Compound  System  Functional  Remark  Coverage-induced change in adsorption energy from the clean surface (positive if weaker) [eV]
CH2OH adsorbed on the MeCp-precovered Ru(0001) surface (1.9 MeCp/nm²)  A = 1.59 nm²  rev-vdW-DF2  this method missed its lab check on clean surfaces; the clean surface's cell may differ in width  0.10